Simulation summary

## In2AlGa5N2As6 (space group Cm)
PBEsol0 results
remark: doubtful: it includes the strain energy of another functional's geometry
mixing enthalpy with respect to Pmm2 InGa3NAs3 and Pmm2 InAl3NAs3: -7.197 meV atom⁻¹